[r2SCAN+rVV10] polar orthorhombic (Pca21) ZrO2 with Zn on 3.12% of the cation sites and compensating vacancies on 1.56% of the O sites, (111) film at 0% biaxial strain, one quasi-random Zr31ZnO63 cell: Q_Bader(Zn), mean = 1.36 e, Q_Bader(Zr), mean = 2.69 e, Q_Bader(O), mean = -1.34 e
[r2SCAN+rVV10] layered hexagonal (held flat) ZnO with Mg on 50% of the cation sites, clamped to the wurtzite phase's (0001) plane at 0% biaxial strain, one quasi-random Zn24Mg24O48 cell: Q_Bader(Zn), mean = 1.29 e, Q_Bader(Mg), mean = 1.74 e, Q_Bader(O), mean = -1.51 e